DFT results

- C2 Ga1 Ti3 in P63/mmc, hexagonal: PET-MAD-S 1.6 (machine-learned potential) (remark: without LO-TO splitting) highest-frequency Γ mode without LO–TO splitting 647 cm^-1
- Al1 H6 Li1 Rb2 in P-3m1, trigonal: DFT-PBEsol hole conductivity effective mass (directional harmonic mean) 0.897 m0, modulus of rigidity (Hill average) 13.48 GPa, Young's modulus E in the Hill approximation 32.98 GPa, elastic constant C11 42.68 GPa, elastic constant C12 12.75 GPa, elastic constant C13 -0.74 GPa
- Ag2 K1 O3 P1 S1 in Cm, monoclinic: DFT (LDA) (remark: doubtful: it includes the strain energy of another functional's geometry) formation energy -1.43 eV per atom
- Co2 Cr1 Ni2 in C2/m, monoclinic: DFT-HSE06 (remark: doubtful: the cell isn't fully relaxed) density of states within about 0.4 eV of the Fermi energy 0.336 states/eV per atom, spin polarization near the Fermi level -11.25 %, maximum local spin moment 3.415 Bohr magnetons
- Au2 La1 Pd1 in R3m, rhombohedral: MN12-L density of states within about 0.2 eV of the Fermi energy 0.408 states/eV per atom, Fermi velocity averaged over the Fermi surface 5.309 10⁵ m/s
- Ag1 Pd5 Te1 in P4/mmm, tetragonal: GAM density of states within about 0.2 eV of the Fermi energy 0.470 states/eV per atom
- Al1 Pt6 Ta1 in P4/mmm, tetragonal: r2SCAN+D3(BJ) density of states within about 0.2 eV of the Fermi energy 0.185 states/eV per atom
- Cl6 In1 Pb1 Sc1 in P312, trigonal, cell parameters taken from ScInPbBr6: DFT-HSE06 (remark: without LO-TO splitting) highest-frequency Γ mode without LO–TO splitting 251 cm^-1